{"formula": "Sr2MgNi4Sn3", "sg": "P-4m2", "xc": "DFT (r2SCAN)", "field gradient Vzz (Sr) [×10²¹ V/m²]": 1.39, "field gradient's asymmetry (Sr)": 0.60, "quadrupole coupling size (Sr) [MHz]": 10.2, "highest NQR line (Sr) [MHz]": 1.66, "field gradient Vzz (Mg) [×10²¹ V/m²]": 1.01, "field gradient's asymmetry (Mg)": 0.00}
{"formula": "Ga1 Se3 Te4 Y8", "sg": "R-3m", "xc": "r²SCAN+rVV10", "volume [Å³/atom]": 27}